At the r2SCAN+rVV10 level, a shorted capacitor of polar (Pca21) ZrO2 (111) between Ru(0001) electrodes (6 cation planes thick, hcp Ru strained to fit the film, abrupt single-domain model, polarization counted from cubic fluorite, with 1/2 O added and 1/2 H added for each outermost cation at its top interface, polarized away from the top interface, at the interface that the polarization points away from) (remark: not checked against measurements) shows a d_int (last cation plane of the film to first plane of the electrode) of 3.41 angstrom, a buckling of the interfacial electrode plane of 0.25 angstrom, a Q_Bader/A of the electrode's nearer half of 4.77 e/nm², a mean QTAIM charge of the outermost H atoms in the film of 0.16 e, a mean QTAIM charge of the outermost O atoms in the film of -1.21 e and a greatest out-of-plane protrusion of the film's H atoms past its interfacial cation layer of 2.41 angstrom.
According to r2SCAN+rVV10, an N-terminated TiN(111) / Hf0.5Zr0.5O2 (001) (monoclinic, space group P21/c) / N-terminated TiN(111) capacitor with shorted electrodes (8 cation planes thick, ordered alloy, clamped to the polar phase's lattice, twofold axis a along the polar phase's long axis, rock-salt TiN strained to fit the film, abrupt single-domain model, at the narrower of its two interfaces) (remark: not checked against measurements; an electrode reconstructed; the film reconstructed here) has a d_int (last cation plane of the film to first plane of the electrode) of 3.04 angstrom, a buckling of the interfacial electrode plane of 0.30 angstrom, a Q_Bader/A of the electrode's nearer half of -0.20 e/nm², a mean QTAIM charge of the outermost O atoms in the film of -1.27 e and a greatest out-of-plane protrusion of the film's O atoms past its interfacial cation layer of 0.86 angstrom.
According to r2SCAN+rVV10, a polar tetragonal (P4mm) PbZr0.5Ti0.5O3(001) slab between the (001) faces of two short-circuited silver electrodes (16 cation planes thick, ending in (Zr,Ti)O2 below and PbO above, ordered alloy, fcc Ag strained to fit the film, single domain, polarized away from the top interface, at the interface that the polarization points toward) (remark: not checked against measurements; an interface reacted) has a d_int (last cation plane of the film to first plane of the electrode) of 2.41 angstrom, a buckling of the interfacial electrode plane of 0.00 angstrom, a Q_Bader/A of the electrode's nearer half of -1.52 e/nm², a mean QTAIM charge of the outermost O atoms in the film of -1.26 e and a greatest out-of-plane protrusion of the film's O atoms past its interfacial cation layer of -0.36 angstrom.
At the r2SCAN+rVV10 level, a short-circuited Zr(0001)/wurtzite ZnO(0001)/Zr(0001) capacitor (8 cation planes thick, hcp Zr strained to fit the film, single domain, at the interface that the polarization points away from) (remark: not checked against measurements; an interface reacted) shows a d_int (last cation plane of the film to first plane of the electrode) of 3.94 angstrom, a buckling of the interfacial electrode plane of 0.00 angstrom, a Q_Bader/A of the electrode's nearer half of 15.84 e/nm², a mean QTAIM charge of the outermost O atoms in the film of -1.34 e and a greatest out-of-plane protrusion of the film's O atoms past its interfacial cation layer of 3.09 angstrom.
At the r2SCAN+rVV10 level, a w-Al0.67Sc0.33N(0001) capacitor (Mo(110) electrodes, shorted, V = 0) (8 cation planes thick, ordered alloy with zigzag chains of the rarer cation, bcc Mo strained to fit the film, single domain, with Mg in place of all the outermost cations at its top interface, polarized toward the top interface, at the interface that the polarization points toward) (remark: not checked against measurements; an interface reacted; the film reconstructed here) shows a d_int (last cation plane of the film to first plane of the electrode) of 2.64 angstrom, a buckling of the interfacial electrode plane of 0.22 angstrom, a Q_Bader/A of the electrode's nearer half of 0.63 e/nm², a mean QTAIM charge of the outermost N atoms in the film of -2.09 e and a greatest out-of-plane protrusion of the film's N atoms past its interfacial cation layer of 1.43 angstrom.
According to r2SCAN+rVV10, an orthorhombic (Pca2_1) Hf0.5Zr0.5O2(111) ferroelectric capacitor with Ru(0001) electrodes at zero bias (6 cation planes thick, ordered alloy, hcp Ru strained to fit the film, abrupt single-domain model, polarization counted from cubic fluorite, with Mo in place of the metal of the electrode's first plane at its top interface, polarized away from the top interface, at the interface that the polarization points toward) (remark: not checked against measurements) has a d_int (last cation plane of the film to first plane of the electrode) of 2.76 angstrom, a buckling of the interfacial electrode plane of 0.16 angstrom, a Q_Bader/A of the electrode's nearer half of -0.83 e/nm², a mean QTAIM charge of the outermost O atoms in the film of -1.27 e and a greatest out-of-plane protrusion of the film's O atoms past its interfacial cation layer of 0.76 angstrom.
At the r2SCAN+rVV10 level, a polar tetragonal (P4mm) PbZr0.5Ti0.5O3(001) slab between the (001) faces of two short-circuited vanadium electrodes (16 cation planes thick, ending in (Zr,Ti)O2 below and PbO above, ordered alloy, bcc V strained to fit the film, single domain, polarized away from the top interface, at the interface that the polarization points toward) (remark: not checked against measurements; the electrode is strained by up to 5.3%; an interface reacted) shows a d_int (last cation plane of the film to first plane of the electrode) of 1.91 angstrom, a buckling of the interfacial electrode plane of 0.00 angstrom, a Q_Bader/A of the electrode's nearer half of 2.45 e/nm², a mean QTAIM charge of the outermost O atoms in the film of -1.32 e and a greatest out-of-plane protrusion of the film's O atoms past its interfacial cation layer of -0.14 angstrom.
At the r2SCAN+rVV10 level, a wurtzite-type Al0.67Sc0.33N(0001) capacitor with Ti-terminated TiN(111) electrodes at zero bias (8 cation planes thick, ordered alloy with zigzag chains of the rarer cation, rock-salt TiN strained to fit the film, abrupt single-domain model, with Pt in place of the metal of the electrode's first plane at its top interface, polarized toward the top interface, at the interface that the polarization points toward) (remark: not checked against measurements; the electrode is strained by up to 5.6%; an electrode reconstructed) shows a d_int (last cation plane of the film to first plane of the electrode) of 2.28 angstrom, a buckling of the interfacial electrode plane of 0.11 angstrom, a Q_Bader/A of the electrode's nearer half of -6.91 e/nm², a mean QTAIM charge of the outermost N atoms in the film of -2.16 e and a greatest out-of-plane protrusion of the film's N atoms past its interfacial cation layer of -0.18 angstrom.
According to r2SCAN+rVV10, a short-circuited Pt(111)/Hf0.5Zr0.5O2(111)/Pt(111) capacitor with the film in the ferroelectric Pca2_1 phase (6 cation planes thick, ordered alloy, fcc Pt strained to fit the film, abrupt single-domain model, polarization counted from cubic fluorite, with 1/2 O added and 1/2 H added for each outermost cation at its top interface, polarized away from the top interface, at the interface that the polarization points toward) (remark: not checked against measurements; an electrode reconstructed) has a d_int (last cation plane of the film to first plane of the electrode) of 2.78 angstrom, a buckling of the interfacial electrode plane of 0.26 angstrom, a Q_Bader/A of the electrode's nearer half of -1.51 e/nm², a mean QTAIM charge of the outermost O atoms in the film of -1.23 e and a greatest out-of-plane protrusion of the film's O atoms past its interfacial cation layer of 0.83 angstrom.
According to r2SCAN+rVV10, a shorted MFM stack of RuAl(110)/o-Hf0.5Zr0.5O2(001) (Pca21)/RuAl(110) (8 cation planes thick, ordered alloy, CsCl-type RuAl strained to fit the film, abrupt single-domain model, polarization counted from cubic fluorite, with 1/2 O removed for each outermost cation at its top interface, polarized away from the top interface, at the interface that the polarization points toward) (remark: not checked against measurements; the film reconstructed here) has a d_int (last cation plane of the film to first plane of the electrode) of 2.44 angstrom, a buckling of the interfacial electrode plane of 0.47 angstrom, a Q_Bader/A of the electrode's nearer half of 0.44 e/nm², a mean QTAIM charge of the outermost O atoms in the film of -1.38 e and a greatest out-of-plane protrusion of the film's O atoms past its interfacial cation layer of 0.93 angstrom.
At the r2SCAN+rVV10 level, a shorted capacitor of polar (Pca21) ZrO2 (001) between Ti-ended TiN(111) electrodes (8 cation planes thick, rock-salt TiN strained to fit the film, abrupt single-domain model, polarization counted from cubic fluorite, with 1/2 H added for each outermost cation at its top interface, polarized toward the top interface, at the interface that the polarization points away from) (remark: not checked against measurements) shows a d_int (last cation plane of the film to first plane of the electrode) of 2.79 angstrom, a buckling of the interfacial electrode plane of 0.18 angstrom, a Q_Bader/A of the electrode's nearer half of 5.95 e/nm², a mean QTAIM charge of the outermost O atoms in the film of -1.41 e and a greatest out-of-plane protrusion of the film's O atoms past its interfacial cation layer of 1.66 angstrom.
At the r2SCAN+rVV10 level, a shorted TiC/PbZr0.5Ti0.5O3/TiC ferroelectric capacitor (tetragonal P4mm film, all layers (001)-oriented) (16 cation planes thick, ending in (Zr,Ti)O2 below and PbO above, ordered alloy, rock-salt TiC strained to fit the film, abrupt single-domain model, polarized away from the top interface, at the interface that the polarization points toward) (remark: not checked against measurements; the electrode is strained by up to 7.7%) shows a d_int (last cation plane of the film to first plane of the electrode) of 2.26 angstrom, a buckling of the interfacial electrode plane of 0.28 angstrom, a Q_Bader/A of the electrode's nearer half of -0.98 e/nm², a mean QTAIM charge of the outermost O atoms in the film of -1.29 e and a greatest out-of-plane protrusion of the film's O atoms past its interfacial cation layer of -0.16 angstrom.